Simulation summary

Compound & Symmetry & System & Method & Net spin moment of the cell [μB] & Largest spin moment on one atom [μB] \\
\hline
orthorhombic ordered W0.75Mo0.25Se2 & Pmm2 & neutral molybdenum-on-selenium antisite (MoSe) (site 1 of 4), 24-atom supercell & LDA & 2 & 1.304 \\